{"compound": "zinc-blende cadmium oxide", "system": "(110) surface plane, film 9.0 angstroms in thickness", "method": "DFT (PBEsol)", "ionization potential [eV]": 5.76}